compound	symmetry	system	functional	upper cut-off frequency enclosing 50% of the integrated spectral thermal conductivity κ(ω) [cm-1]	upper cut-off frequency enclosing 90% of the integrated spectral thermal conductivity κ(ω) [cm-1]
BiMgO2F	P4mm	at 300 K	r2SCAN+rVV10	41	302
tetragonal MgZnSi₂As₄	I4̄, No. 82	T = 600 K	r²SCAN	47	115
tetragonal Mg₂MnO₄	P4₁22, No. 91	T = 600 K	r2SCAN+U	92	221
orthorhombic Zn₄MnSe₄S	Imm2, No. 44	T = 300 K	r²SCAN	38	94
cubic SnGe₇	P4̄3m, No. 215	T = 600 K	r²SCAN	47	125
monoclinic CuTi₂O₂(PO₄)₂	P2₁/c, No. 14	T = 300 K	r²SCAN	72	271
monoclinic Ca₂FeTaO₆	P2₁/c, No. 14	T = 600 K	r2SCAN+U	76	275
monoclinic CaFeF₄	C2/c, No. 15	T = 300 K	r2SCAN+U	68	231